r2SCAN+rVV10 gives C26H36Cd2N2S6 (space group P-1) a mean electron mass of 5.90 electron masses.

r2SCAN meta-GGA predicts that Ag8TiS6 (space group Pmn2_1) has a mean electron mass of 0.36 electron masses.

r2SCAN meta-GGA gives SrTa2V2O11 (space group Cm) a mean electron mass of 1.40 electron masses.

r2SCAN meta-GGA gives Cs2LiPdF6 (space group C2/m) a mean electron mass of 28.00 electron masses.

r2SCAN meta-GGA predicts that RbK2TbV2O8 (space group P-3m1) has a mean electron mass of 1.70 electron masses.

r2SCAN+rVV10 gives TiGeTe4 (space group Cmc2_1) a mean electron mass of 0.63 electron masses.

r2SCAN meta-GGA predicts that neodymium zirconate (Nd2Zr2O7) (space group Fd-3m) has a mean electron mass of 0.86 electron masses.

r2SCAN+U gives CsUBr6 (space group R-3m) a mean electron mass of 5.10 electron masses.

r2SCAN+rVV10 gives C13H10Br2N2O (space group P2_12_12) a mean electron mass of 4.10 electron masses.

r2SCAN meta-GGA gives CsHgPd2F8 (space group P-1) a mean electron mass of 46.00 electron masses.

r2SCAN+U gives kieserite-type NiSeO4·H2O a mean electron mass of 0.56 electron masses.

r2SCAN+rVV10 predicts that CuC12N4H8Br2 (space group P-1) has a mean electron mass of 18.00 electron masses.